Compound	System	Theory	Remark	E_kin,slab(t = 349.8 fs) [eV]
H-terminated Si(111) with 5.2 H per nm² replaced by Cl	one impact of a neutral 25 eV Ar atom, θ = 0°, impact point 0.1 Å from the uppermost Si atom, impact parameter 0.10 Å to an H at +1.5 Å and 0.10 Å to an Si at 0 Å relative to the top, Ts = 0 K, depth positive below the highest host atom, negative above	r2SCAN molecular dynamics	one trajectory, not a mean	1.86